[r²SCAN] (103) tetragonal LaPt2Si2 surface (#129): specific surface energy = 1.31 J/m^2
[r²SCAN] (112) C16 Zr2Ni surface, without spin polarization: specific surface energy = 1.95 J/m^2
[r²SCAN] (001) orthorhombic MgMnFe surface (#38): specific surface energy = 1.28 J/m^2
[r²SCAN] LiLuF4 (I41/a), (101) surface: specific surface energy = 0.72 J/m^2
[r²SCAN] (20-21) hexagonal ScNbN2 surface (#194): specific surface energy = 2.51 J/m^2
[r²SCAN] Tl2SnTe3 (Pnma), (100) surface (remark: perhaps lowered by a distortion): specific surface energy = 0.18 J/m^2
[r²SCAN] (10-10) hexagonal ErHPo surface (#187) (remark: may be polar): specific surface energy = 0.85 J/m^2
[r²SCAN+rVV10] (40-1) monoclinic AlCl3 surface (#12): specific surface energy = 0.15 J/m^2